Calculations on the Li + Ne system (two neutral atoms in free space) (head-on approach along the lowest potential curve found, at the stated c.m. energy) with scalar-relativistic r2SCAN (remark: not checked against measurements) yield a distance of closest approach (at 1000 eV) of 0.173 Å and a distance of closest approach (at 3000 eV) of 0.0871 Å. With scalar-relativistic ωB97M-V, we obtain for the Se + Ru system (two neutral atoms in free space) (head-on approach along the lowest potential curve found, at the stated c.m. energy) (remark: not checked against measurements) a distance of closest approach (at 1 eV) of 1.756 Å, a distance of closest approach (at 3 eV) of 1.688 Å, a distance of closest approach (at 10 eV) of 1.544 Å, a distance of closest approach (at 30 eV) of 1.355 Å, a distance of closest approach (at 100 eV) of 1.113 Å and a distance of closest approach (at 300 eV) of 0.878 Å. With scalar-relativistic MP2, we obtain for an isolated pair of neutral Zn atoms (lowest electronic state found, head-on collision, by centre-of-mass energy) (remark: not checked against measurements) a distance of closest approach (at 1 eV) of 2.119 Å, a distance of closest approach (at 3 eV) of 1.834 Å, a distance of closest approach (at 10 eV) of 1.528 Å, a distance of closest approach (at 30 eV) of 1.263 Å, a distance of closest approach (at 100 eV) of 1.005 Å and a distance of closest approach (at 300 eV) of 0.781 Å. Calculations on the F + I system (two neutral atoms in free space) (head-on approach along the lowest potential curve found, at the stated c.m. energy) with scalar-relativistic LDA (remark: not checked against measurements) yield a distance of closest approach (at 1000 eV) of 0.4877 Å and a distance of closest approach (at 3000 eV) of 0.3211 Å.